First-principles data

amorphous phase of InGaZnO4 (3 K/ps quench), Ga atom (bonded to 4 O; 3.39 Å from the defect) at an O vacancy (charge +2; the missing O was bonded to 2 In, 1 Ga and 1 Zn; nearest metals In at 2.4 Å, In at 2.5 Å, Zn at 2.5 Å, Ga at 2.9 Å and Ga at 3.4 Å)
functional: r2SCAN
remark: such values missed their lab check; a learned potential made the glass
⁷¹Ga C_Q: 15.6 MHz
EFG tensor asymmetry: 0.80